Simulation summary

PET-MAD-S 1.6+D3(BJ) (machine-learned potential) predicts that a free-standing 2D crystal of Cu2S2Se2W (Fmm2) (1L) has a cleavage energy Ecl of 0.38 J/m².